With r2SCAN with a full core hole, we obtain for an O atom (of a hydroxyl; neighbours Ga at 1.88 Å (which has 4 O), Zn at 2.10 Å (5 O), Zn at 2.23 Å (5 O); H at 0.973 Å; 0.97 Å from the defect) at interstitial H (charge +1; as a hydroxyl; nearest metals Ga at 2.4 Å, Zn at 2.5 Å, Zn at 2.7 Å, Zn at 2.8 Å and Ga at 2.9 Å) in InGaZnO4 with an amorphous structure (1 eV broadening, energy scale calibrated to ZnO's measured peak) (remark: such values missed their lab check; a learned potential made the glass; includes a lasting rearrangement of the glass) an O K-edge absorption onset at a cross section of 0.25 Mb of 534.19 eV, a normalized first moment of the O K-edge XAS spectrum over 528–548 eV of 539.47 eV, a photon energy of the 1st of 2 absorption maxima at the oxygen K edge of 536.9 eV and an O K-edge photoabsorption peak location (no. 2 of 2) of 540.0 eV.
Calculations on an O atom (neighbours Ga at 1.87 Å (which has 4 O), Ga at 1.94 Å (5 O), In at 2.23 Å (7 O), In at 2.29 Å (6 O)) in a-In-Ga-O (cation ratio In:Ga = 1:1) (defect-free, quenched sample 4, 1 eV broadening, energy scale calibrated to ZnO's measured peak) with r2SCAN with a full core hole (remark: such values missed their lab check; a learned potential made the glass) yield an O K-edge absorption onset at a cross section of 0.25 Mb of 532.88 eV, a normalized first moment of the O K-edge XAS spectrum over 528–548 eV of 538.55 eV, a photon energy of the 1st of 2 absorption maxima at the oxygen K edge of 534.4 eV and an O K-edge photoabsorption peak location (no. 2 of 2) of 538.0 eV.
With r2SCAN with a full core hole, we obtain for an O atom (neighbours Ga at 1.85 Å (which has 4 O), Ga at 1.88 Å (4 O), Ga at 1.92 Å (4 O); 2.38 Å from the defect) at an O vacancy (charge +2; the missing O was bonded to 3 Ga; nearest metals Ga at 2.4 Å, Ga at 2.4 Å, Ga at 3.0 Å, Ga at 3.2 Å and Ga at 3.5 Å) in amorphous Ga2O3 (1 eV broadening, energy scale calibrated to ZnO's measured peak) (remark: such values missed their lab check; a learned potential made the glass; includes a lasting rearrangement of the glass) an O K-edge absorption onset at a cross section of 0.25 Mb of 532.88 eV, a normalized first moment of the O K-edge XAS spectrum over 528–548 eV of 538.87 eV, a photon energy of the 1st of 3 absorption maxima at the oxygen K edge of 535.0 eV, an O K-edge photoabsorption peak location (no. 2 of 3) of 538.9 eV and a hν at O K-edge XAS peak 3 of 3 of 545.2 eV.
Calculations on an O atom (neighbours Ga at 1.88 Å (which has 4 O), Ga at 2.02 Å (5 O), In at 2.17 Å (6 O)) in amorphous InGaZnO_x (In/Ga/Zn molar ratio 1/3/2) (defect-free, quenched sample 3, 1 eV broadening, energy scale calibrated to ZnO's measured peak) with r2SCAN with half a core hole (remark: such values missed their lab check; a learned potential made the glass) yield an O K-edge absorption onset at a cross section of 0.25 Mb of 531.69 eV, a normalized first moment of the O K-edge XAS spectrum over 528–548 eV of 538.94 eV, a photon energy of the 1st of 2 absorption maxima at the oxygen K edge of 533.4 eV and an O K-edge photoabsorption peak location (no. 2 of 2) of 541.9 eV.
Calculations on an O atom (neighbours Zn at 2.03 Å (which has 4 O), Zn at 2.03 Å (4 O), In at 2.13 Å (6 O), In at 2.25 Å (6 O)) in amorphous InGaZnO_x (In/Ga/Zn molar ratio 2/1/1) (defect-free, quenched sample 4, 1 eV broadening, energy scale calibrated to ZnO's measured peak) with LAK with a full core hole on r2SCAN geometries (remark: such values missed their lab check; a learned potential made the glass) yield an O K-edge absorption onset at a cross section of 0.25 Mb of 531.79 eV, a normalized first moment of the O K-edge XAS spectrum over 528–548 eV of 538.13 eV, a photon energy of the 1st of 4 absorption maxima at the oxygen K edge of 533.4 eV, an O K-edge photoabsorption peak location (no. 2 of 4) of 535.3 eV, a hν at O K-edge XAS peak 3 of 4 of 537.4 eV and a X-ray absorption peak energy Ep (O K edge, 4th of 4 peaks) of 547.0 eV.
With r2SCAN with half a core hole, we obtain for an O atom (of a hydroxyl; neighbours Zn at 2.08 Å (which has 4 O), In at 2.17 Å (5 O), In at 2.31 Å (5 O); H at 1.009 Å; 1.01 Å from the defect) at interstitial H (charge +1; as a hydroxyl; nearest metals Zn at 2.4 Å, In at 2.5 Å, In at 2.6 Å, In at 2.7 Å and In at 2.7 Å) in amorphous InGaZnO_x (In/Ga/Zn molar ratio 4/1/1) (1 eV broadening, energy scale calibrated to ZnO's measured peak) (remark: such values missed their lab check; a learned potential made the glass) an O K-edge absorption onset at a cross section of 0.25 Mb of 532.54 eV, a normalized first moment of the O K-edge XAS spectrum over 528–548 eV of 540.14 eV, a photon energy of the 1st of 2 absorption maxima at the oxygen K edge of 534.4 eV and an O K-edge photoabsorption peak location (no. 2 of 2) of 540.3 eV.
With r2SCAN with half a core hole, we obtain for an O atom (neighbours Ga at 1.83 Å (which has 4 O), Zn at 1.92 Å (4 O), In at 2.12 Å (5 O)) in amorphous In-Ga-Zn oxide (In:Ga:Zn = 5:1:3) (defect-free, quenched sample 2, 1 eV broadening, energy scale calibrated to ZnO's measured peak) (remark: such values missed their lab check; a learned potential made the glass) an O K-edge absorption onset at a cross section of 0.25 Mb of 531.82 eV, a normalized first moment of the O K-edge XAS spectrum over 528–548 eV of 539.07 eV, a photon energy of the 1st of 3 absorption maxima at the oxygen K edge of 536.3 eV, an O K-edge photoabsorption peak location (no. 2 of 3) of 538.7 eV and a hν at O K-edge XAS peak 3 of 3 of 545.2 eV.